HSE06+D3(BJ) gives trigonal ordered VTe₀.₅Se₁.₅ (P3̄m1) a volume of 20.1 Å³/atom.